DFT (r2SCAN) gives Ti₃LiN₄ (Pm3̄m, #221) a formation energy of -1.67 eV per atom.

r²SCAN+rVV10 gives SnSr₃S (Pnma, #62) a formation energy of -1.40 eV per atom.

Measurements on PtBr2 (phase not stated) find a formation enthalpy of -82 kJ/mol, or -0.283 eV/atom (298 K). r²SCAN+D4 predicts that PtBr₂ (P2₁/c, #14) has a formation energy of -0.28 eV per atom.

DFT (r2SCAN) gives MgAgLiS₂ (P3m1, #156) a formation energy of -1.07 eV per atom.

DFT (r2SCAN) predicts that CuAgRb₂I₄ (I4̄2m, #121) has a formation energy of -0.96 eV per atom.

Measurements on SrB2F8 (phase not stated) find a formation enthalpy of -921 kcal/mol (298 K). r²SCAN+rVV10 predicts that SrB₂F₈ (I4/m, #87) has a formation energy of -3.49 eV per atom.

DFT (r2SCAN) predicts that LaAgAl3 (I4mm) has a formation energy of -0.47 eV per atom.

optB86b-vdW predicts that NO₂Cl (P2₁, #4) has a formation energy of -0.28 eV per atom.

DFT-PBE predicts that BiSc₂ (I4/mmm, #139) has a formation energy of -0.52 eV per atom.

DFT (r2SCAN) predicts that InBO₃ (Pnnm, #58) has a formation energy of -2.21 eV per atom.

r²SCAN+rVV10 predicts that Pb₄Tl₂Li₅ (Immm, #71) has a formation energy of -0.23 eV per atom.

r²SCAN+rVV10 gives Zn₅SbTe₃Br (P1, #1) a formation energy of -0.45 eV per atom.

DFT (r2SCAN) predicts that CoP₂ (P2₁/c, #14) has a formation energy of -0.52 eV per atom.

DFT (r2SCAN) predicts that KAu(IO3)4 (P1) has a formation energy of -0.46 eV per atom.

r²SCAN+rVV10 gives Sn₂GeSe₃ (P3m1, #156) a formation energy of -0.34 eV per atom.

HSE06+D3 gives CaLu2Se4 (R-3m) a formation energy of -2.10 eV per atom.